Simulation summary

hybrid DFT (HSE06) gives BaSrPBr (R3m) a calculated min. direct gap of 2.10 eV and a calculated electronic band gap Eg with SOC included of 2.04 eV.
hybrid DFT (HSE06) gives CoP₄O₁₂ (P-1) a calculated min. direct gap of 2.30 eV.
hybrid DFT (HSE06) gives Rb2TcF6 (P-3m1) a calculated min. direct gap of 4.50 eV.
hybrid DFT (HSE06) predicts that α-CdSO₄ has a calculated min. direct gap of 5.57 eV and a calculated electronic band gap Eg with SOC included of 5.26 eV.